Calculations on AgGaSnSe4 (space group I-4, #82) with r²SCAN+rVV10 yield a computed bandgap energy of 1.31 eV. Experiment gives AgGaSnSe4 (tetragonal) a band gap of 1.7 eV.

Calculations on NbO(PO4) (space group P4/n, #85) with G0W0 with spin-orbit coupling yield a computed bandgap energy of 5.71 eV.

Calculations on RbNaPb2O3 (space group R32, #155) with HSE06 yield a computed bandgap energy of 3.02 eV.

Calculations on Rb2SnAs2 (space group Ibam, #72) with GGA-PBE yield a computed bandgap energy of 0.68 eV.

Calculations on Tl2PtCl6 (space group Fm-3m, #225) with r²SCAN+rVV10 yield a computed bandgap energy of 1.67 eV.

Calculations on Zr2BS MAX phase with r²SCAN yield a computed bandgap energy of 0.00 eV.

Calculations on K2CoH5 (space group P4/mmm, #123) with HSE06 yield a computed bandgap energy of 3.26 eV.

Calculations on PbPtSe (space group P2_13, #198) with r²SCAN yield a computed bandgap energy of 0.00 eV.